{"compound": "Au2CuSn3", "space_group": "P-31m", "system": "Ga_Au (site 1 of 3), with 8.33% gallium", "method": "revPBE+D3(BJ)", "electronic density of states near the Fermi level (within about 0.4 eV) [states/eV per atom]": 0.361}
{"compound": "GaAlPSb", "space_group": "R3m", "system": "neutral Al vacancy, under -2.25% of biaxial strain in the (0001) plane (on the ordered crystal's own axes), 28-atom cell", "method": "AM05", "electronic density of states near the Fermi level (within about 0.4 eV) [states/eV per atom]": 0.154}
{"compound": "SrYCoO4", "space_group": "I4mm", "system": "Ca substituting for Sr, 1 in 5", "method": "GGA-PBE", "electronic density of states near the Fermi level (within about 0.4 eV) [states/eV per atom]": 0.280}
{"compound": "PdPt3Ge2Si2", "space_group": "Pm", "method": "GGA-PBE", "electronic density of states near the Fermi level (within about 0.4 eV) [states/eV per atom]": 0.267, "energy of mixing ΔE_mix (reference states: Pt2GeSi and Pd2GeSi, both in space group Pmc21) [meV/atom]": -4.112}
{"compound": "TiWO5", "space_group": "Pmn2_1", "system": "F_O (next to 1 Ti and 1 W), with 10% fluorine", "method": "r²SCAN", "electronic density of states near the Fermi level (within about 0.4 eV) [states/eV per atom]": 0.204}
{"compound": "Sc6GaTe2", "space_group": "P-62m", "system": "neutral Te-on-Sc antisite (12-fold site), 27-atom cell", "method": "r²SCAN", "electronic density of states near the Fermi level (within about 0.4 eV) [states/eV per atom]": 0.851}
{"compound": "ordered NiGe0.25Si0.75", "space_group": "R3", "method": "r2SCAN+rVV10", "electronic density of states near the Fermi level (within about 0.4 eV) [states/eV per atom]": 0.381}
{"compound": "ordered TaW0.5Mo0.5N2", "space_group": "P-6m2", "system": "Nb_W, site fraction 1/4", "method": "GGA-PBE", "electronic density of states near the Fermi level (within about 0.4 eV) [states/eV per atom]": 0.315}
{"compound": "TaW2MoSe8", "space_group": "P3m1", "system": "Bi_W (site 2 of 2), with 25% bismuth", "method": "GGA-PBEsol", "electronic density of states near the Fermi level (within about 0.4 eV) [states/eV per atom]": 0.284}
{"compound": "β-Nb2N", "space_group": "P-31m", "system": "B_N (site 2 of 2), with 16.7% boron", "method": "TPSS", "electronic density of states near the Fermi level (within about 0.4 eV) [states/eV per atom]": 0.394}
{"compound": "BaPtSb3", "space_group": "Fmm2", "method": "GGA-PBE", "electronic density of states near the Fermi level (within about 0.4 eV) [states/eV per atom]": 0.489}
{"compound": "HfCoNiSi2", "space_group": "C2/m", "system": "neutral V_Ni, periodic cell with 30 atoms", "method": "vdW-DF-cx", "electronic density of states near the Fermi level (within about 0.4 eV) [states/eV per atom]": 0.585}